First-principles data

We ran GGA-PBEsol on Y$_2$Sc$_3$AlN$_6$ (Cm, no. 8) and found that its mean distance from Y to its 6 nearest neighbours is 2.362 Å. When a (11$\bar{2}$0) slab of CoCu (P$\bar{6}$m2, no. 187) (slab thickness = 8.6 Å) is calculated with GGA-PBEsol, the work function is 4.6 eV. When NbReSi (P31m, no. 157) is calculated with r²SCAN, the density of states within about 0.4 eV of the Fermi level is 0.539 states/eV per atom. When a (010) slab of Ge$_2$SiC$_3$ (Cm, no. 8) (slab thickness = 6.4 Å) is calculated with HSE, the calculated band gap is 0.7 eV. When a (11$\bar{2}$0) slab of Mn$_2$NiAuSb$_2$ (R3m, no. 160) (slab thickness = 8.6 Å) is calculated with GGA-PBEsol, the magnetic moment is 1.5 μB/atom. When a (110) film of AuIn$_2$ (approximately 9 Å thick) is calculated with WC, the work function is 4.3 eV. We ran GGA-PBE on a (001) slab of RuCoSi$_2$ (P2$_1$, no. 4) (slab thickness = 9.1 Å) and found that its work function is 4.6 eV. We ran GGA-PBEsol on the (100) surface of Li2GeO3 (Cmc21) (9.7 Å film) and found that its ionization potential is 6.1 eV.